Ni2Ge3O8 in C2/m, (110) surface, 9.8 Å film | r2SCAN+rVV10 | surface energy 1.59 J/m2
BaPdAs in P-6m2, #187, (11-20)-oriented surface, 4.3 Å thick film | HSE06 hybrid DFT (remark: doubtful: it includes the strain energy of another functional's geometry) | surface energy 0.80 J/m2
La2AuAl6Ge4 in R-3m, #166, (10-11)-oriented surface, 7.3 Å thick film | GAM (remark: doubtful: it includes the strain energy of another functional's geometry) | surface energy 0.70 J/m2
Zr4N3 in I4/mmm, (100) surface, 9.1 Å film | PET-OMat-S (machine-learned potential) | surface energy 1.40 J/m2
Nb6Mn5Ru in Immm, #71, (001)-oriented surface, 6.5 Å thick film | DFT (PBEsol) | surface energy 2.88 J/m2
TiGe in Cmcm, (001) surface, 16.5 Å film | vdW-DF2 (remark: doubtful: it includes the strain energy of another functional's geometry) | surface energy 0.95 J/m2
Pd2In in Pnma, #62, (100)-oriented surface, 8.4 Å thick film | DFT (PBEsol) | surface energy 1.40 J/m2
BaMgS2 in Pmmn, #59, (100)-oriented surface, 12.5 Å thick film | DFT (PBEsol) | surface energy 0.63 J/m2
tellurium in P3121, #152, (0001)-oriented surface, 7.9 Å thick film | PBEsol+D3(BJ) (remark: doubtful: it includes the strain energy of another functional's geometry) | surface energy 0.78 J/m2
LaIr2GeP in P4/nmm, #129, (100)-oriented surface, 8.3 Å thick film | DFT (PBEsol) | surface energy 1.30 J/m2
SrCoAsO6 in P312, #149, (11-20)-oriented surface, 9.7 Å thick film | DFT (PBEsol) | surface energy 0.77 J/m2
InAl3P2As2 in R3m, #160, (11-20)-oriented surface, 4.0 Å thick film | MACE-MPA-0+D3(BJ) (machine-learned potential) | surface energy 0.80 J/m2
Ir3Si in I4/mcm, #140, (101)-oriented surface, 8.7 Å thick film | mBEEF (remark: doubtful: it includes the strain energy of another functional's geometry) | surface energy 2.58 J/m2
Ni6GaAl5 in Cmmm, (010) surface, 18.3 Å film | HSE06 hybrid DFT (remark: doubtful: it includes the strain energy of another functional's geometry) | surface energy 1.75 J/m2
Ag5In2Sn2 in P-1, #2, (010)-oriented surface, 10.1 Å thick film | HSE06 hybrid DFT (remark: doubtful: it includes the strain energy of another functional's geometry) | surface energy 0.50 J/m2
Sr2AsCl in R-3m, #166, (11-20)-oriented surface, 6.7 Å thick film | HSE06 hybrid DFT | surface energy 0.74 J/m2
Hf4GaSnN2 in P-6m2, #187, (11-20)-oriented surface, 6.4 Å thick film | WC (remark: doubtful: it includes the strain energy of another functional's geometry) | surface energy 1.98 J/m2
CoAuIn3 in P3m1, (11-20) surface, 9.0 Å film | r2SCAN meta-GGA | surface energy 0.87 J/m2
Sc3Zr2Co2 in C2/m, #12, (001)-oriented surface, 22.3 Å thick film | SevenNet-l3i5 (machine-learned potential) | surface energy 0.92 J/m2
RuRhPtAl3 in Amm2, (010) surface, 6.2 Å film | HSEsol (remark: doubtful: it includes the strain energy of another functional's geometry) | surface energy 2.44 J/m2
Zr4CN3 in P4/mmm, #123, (110)-oriented surface, 6.9 Å thick film | DFT (PBEsol) | surface energy 1.62 J/m2
HgPb2Br4 in C2/m, #12, (110)-oriented surface, 12.7 Å thick film | HSEsol (remark: doubtful: it includes the strain energy of another functional's geometry) | surface energy 0.16 J/m2
In2SnBr2I2 in C2/m, #12, (010)-oriented surface, 10.8 Å thick film | HSE06 hybrid DFT | surface energy 0.14 J/m2
PtNi4CuAl4 in Amm2, #38, (010)-oriented surface, 3.8 Å thick film | DFT (PBEsol) | surface energy 2.04 J/m2